| formula | symmetry | case | theory | result |
|---|---|---|---|---|
| monoclinic HfTeSe | C2/m, #12 | under 4 GPa pressure | rVV10 | lowest zone-center optical phonon frequency (negative if imaginary) 59.68 cm⁻¹ |
| rhombohedral Sr2SBr2 | R-3m, #166 | - | vdW-DF3-opt2 | lowest zone-center optical phonon frequency (negative if imaginary) 57.49 cm⁻¹ |
| tetragonal AgCuIn2Te4 | I-4, #82 | under 2 GPa pressure | PET-OMat-S+D3(BJ) (machine-learned potential) | lowest zone-center optical phonon frequency (negative if imaginary) 23.33 cm⁻¹ |
| rhombohedral Zn3Ga2Se6 | R3, #146 | uniaxial strain ∥ [0001]: +1% | DFT (r2SCAN) | lowest zone-center optical phonon frequency (negative if imaginary) 55.84 cm⁻¹; relative permittivity εr (electronic contribution, averaged over directions) 6.477; polarization-averaged long-wavelength refractive index 2.545 |
| orthorhombic RbSc2Cl7 | Cmmm, #65 | biaxial ε∥ = +1.5%, (001) plane | DFT (PBEsol) | lowest zone-center optical phonon frequency (negative if imaginary) 40.45 cm⁻¹; relative permittivity εr (electronic contribution, averaged over directions) 3.748; polarization-averaged long-wavelength refractive index 1.936 |
| BiSeI | C2/m | on the lattice of BiSI | HSE06+D3(BJ) | lowest zone-center optical phonon frequency (negative if imaginary) 41.87 cm⁻¹ |
| monoclinic CdZn2S3 | Cc, #9 | under 4 GPa pressure | DFT (PBEsol) | lowest zone-center optical phonon frequency (negative if imaginary) 48.36 cm⁻¹; relative permittivity εr (electronic contribution, averaged over directions) 6.199; polarization-averaged long-wavelength refractive index 2.490 |
| rhombohedral Ba2SrMn2O8 | R-3m, #166 | - | DFT (PBEsol) | lowest zone-center optical phonon frequency (negative if imaginary) -60.46 cm⁻¹ |
| hexagonal Ta4Co3 | P6/mmm, #191 | - | DFT (PBEsol) | lowest zone-center optical phonon frequency (negative if imaginary) 69.71 cm⁻¹; 300 K lattice-scattering resistivity in the basal plane 47.76 micro-ohm cm; ρph(300 K) along c 19.69 micro-ohm cm; EPC constant λ 0.474; mean free path of electrons at 300 K 3.536 nm |
| rhombohedral GaGeAs | R-3m, #166 | - | DFT (r2SCAN) | lowest zone-center optical phonon frequency (negative if imaginary) 52.18 cm⁻¹ |
| triclinic NaMgBO3 | P-1, #2 | - | DFT (PBEsol) | lowest zone-center optical phonon frequency (negative if imaginary) 124.6 cm⁻¹; relative permittivity εr (electronic contribution, averaged over directions) 2.717; polarization-averaged long-wavelength refractive index 1.648 |
| tetragonal ordered CdSe0.5Te0.5 | I-42d, #122 | under 0.5 GPa pressure | DFT (PBEsol) | lowest zone-center optical phonon frequency (negative if imaginary) 35.56 cm⁻¹ |
| orthorhombic ordered In0.5Ga0.5Sb | Pmm2, #25 | - | hybrid DFT (HSE06) | lowest zone-center optical phonon frequency (negative if imaginary) 31.55 cm⁻¹ |
| tetragonal NbNiSi2 | P4/nmm, #129 | - | PET-OMat-S (machine-learned potential) | lowest zone-center optical phonon frequency (negative if imaginary) 139.9 cm⁻¹ |
| cubic NaLi2P | Fm-3m, #225 | - | PET-OMat-S (machine-learned potential) | lowest zone-center optical phonon frequency (negative if imaginary) 180.5 cm⁻¹ |
| In2SeS | P3m1 | - | r²SCAN+D3(BJ) | lowest zone-center optical phonon frequency (negative if imaginary) 19.39 cm⁻¹ |
| CrNi4 | I4/m | on the lattice of MoNi4 | hybrid DFT (HSE06) | lowest zone-center optical phonon frequency (negative if imaginary) 137.5 cm⁻¹ |
| triclinic NaICl | P1, #1 | - | hybrid DFT (HSE06) | lowest zone-center optical phonon frequency (negative if imaginary) 19.41 cm⁻¹ |
| tetragonal Zr2As | P4/nmm, #129 | - | DFT (r2SCAN) | lowest zone-center optical phonon frequency (negative if imaginary) 82.20 cm⁻¹ |
| monoclinic Sr2AuBiO6 | C2/m, #12 | biaxial ε∥ = +0.8%, (010) plane | DFT (PBEsol) | lowest zone-center optical phonon frequency (negative if imaginary) 73.61 cm⁻¹; relative permittivity εr (electronic contribution, averaged over directions) 5.508; polarization-averaged long-wavelength refractive index 2.347 |
| rhombohedral NaLuSb2O6 | R3, #146 | constrained to the NaLuBi2O6 lattice | DFT (r2SCAN) | lowest zone-center optical phonon frequency (negative if imaginary) 98.51 cm⁻¹; relative permittivity εr (electronic contribution, averaged over directions) 4.468; polarization-averaged long-wavelength refractive index 2.114; ne − no 0.001 |
| Al6As5Sb | P3m1 | - | PET-MAD-S 1.6 (machine-learned potential) | lowest zone-center optical phonon frequency (negative if imaginary) 40.55 cm⁻¹; lattice thermal conductivity at 300 K, averaged over x, y and z 39.89 W/(m·K); phonon thermal conductivity κph in the plane normal to c at 300 K 48.56 W/(m·K); c-axis phonon thermal conductivity κph at T = 300 K 22.56 W/(m·K); κl,avg (300 K, no isotope scattering) 40.15 W/(m·K) |
| double perovskite strontium aluminum niobate | - | uniaxial strain ∥ [111]: +1.5% | DFT (PBEsol) | lowest zone-center optical phonon frequency (negative if imaginary) -51.74 cm⁻¹; relative permittivity εr (electronic contribution, averaged over directions) 4.641; polarization-averaged long-wavelength refractive index 2.154; ne − no 0.010 |
| tetragonal MoNbCu3Al3 | P4mm, #99 | - | PET-OMAD-S (machine-learned potential) | lowest zone-center optical phonon frequency (negative if imaginary) 94.14 cm⁻¹ |